Crystal, Symmetry, Case, Theory, Volume [Å³/atom]
Pt3SSe5, P3m1, +2% biaxial strain in the (0001) plane, PBE+D3(BJ), 19.5